Computed values

InGaZnO₄ in the amorphous state, Zn atom (bonded to 5 O; to 4 O without the defect; 2.75 Å from the defect) at interstitial H (charge +1; as a hydroxyl; nearest metals In at 2.5 Å, Ga at 2.6 Å, Ga at 2.7 Å, Zn at 2.7 Å and In at 3.0 Å) / LAK on r²SCAN geometries (remark: such values missed their lab check; a learned potential made the glass) / ⁶⁷Zn quadrupolar coupling constant C_Q: 21.6 MHz